DFT results

At the DFT-r2SCAN level, Li3SbS4 in I-42m shows a r2SCAN gap without the coupling of 2.64 eV.